First-principles data

1. bare monoclinic HfO2(-111), reaction AlMe3 → AlMe2* + Me* (dissociative adsorption), 1.31 nm² cell: transition-state theory on r2SCAN+rVV10 (remark: this method missed its lab check on barriers) log10 of the rate constant of crossing the barrier in s⁻¹ (from the adsorbed state, 100 °C) 5.9, log10 of the rate constant of crossing the barrier in s⁻¹ (from the adsorbed state, 200 °C) 7.4, log10 of the rate constant of crossing the barrier in s⁻¹ (from the adsorbed state, 300 °C) 8.4, log10 of the rate constant of crossing the barrier in s⁻¹ (from the adsorbed state, 400 °C) 9.1
2. dissociation of adsorbed SiH3SiH to adsorbed SiH3 and SiH on Si-terminated TiSi(210) (lattice constants b < c < a): rev-vdW-DF2 Si-Si distance in the transition state (breaking bond) 3.65 Å, magnitude of the transition state's imaginary frequency (rigid slab) 45 cm-1, net Bader charge on the adsorbate in the transition state -0.83 e, zero-point correction to the forward barrier -0.04 eV
3. Si dangling bond with mixed back-bonding (two C, one N) near nitrided-SiO2-covered 4H-SiC(11-20), 0.6 Å into the 4H-SiC from interface 2, total charge 0, reaction: Si-H → bare Si + H in a nearby bond: HISS + transition-state theory with a kT/h prefactor (remark: one path at one site in one model; the bonds that change differ from those named; the same calculation in HSE06 missed its lab check) log10 of the zero-point-corrected forward rate per second (at 125 °C) -30.0, log10 of the zero-point-corrected forward rate per second (at 400 °C) -12.2, log10 of the zero-point-corrected reverse rate per second (at 125 °C) 6.4, log10 of the zero-point-corrected reverse rate per second (at 400 °C) 9.3
4. InGaZnO4 in a low-density amorphous state at 5.24 g/cm³, O atom (bonded to 1 In and 3 Zn; 3.82 Å from the defect) at interstitial H (charge -1; as H on metal; nearest metals Ga at 1.6 Å, Zn at 2.4 Å, Zn at 2.4 Å, Zn at 2.8 Å and In at 3.0 Å): LAK on r2SCAN geometries (remark: such values missed their lab check; a learned potential made the glass; usually not the lowest form at this charge) quadrupole coupling C_Q of ¹⁷O 1.26 MHz